{"compound": "L12 Pd₃Fe", "space_group": "Pm-3m", "system": "nickel-for-iron substitution, 1 in 8", "method": "DFT (PBEsol)", "lattice constant a [Å]": 3.821, "mean distance from the doped site to its 12 nearest neighbours [Å]": 2.704, "change in volume per atom [%]": -0.365}
{"compound": "Mo₄V₃", "space_group": "R-3", "system": "rhenium-for-molybdenum substitution (next to 2 Mo and 6 V), 1 in 16", "method": "MS1", "density of states within about 0.4 eV of the Fermi level [states/eV per atom]": 0.667}
{"compound": "AlIr₂ZrCa", "space_group": "I-4m2", "system": "(100) slab, 6.3 Å film", "method": "vdW-DF3-opt1", "remark": "doubtful", "density of states within about 0.2 eV of the Fermi level [states/eV per atom]": 0.594}
{"compound": "MoRb₂KSe₄", "space_group": "I-42m", "method": "r2SCAN meta-GGA", "net moment [μB/atom]": 0.12}